Simulation summary

With r2SCAN+rVV10, we obtain for the Co2AlSi2(11-20)/CaO(100) interface (remark: this method failed a lab check: work of separation) a separation work of 0.975 J/m^2.

With r2SCAN+rVV10, we obtain for Fm-3m Ar(100) on I-42m Ag2ZnSnS4(001) a separation work of 0.158 J/m^2, a shortest nearest-neighbor distance across the interface of 3.31 angstrom and an interface dipole potential step ΔV of -0.257 eV.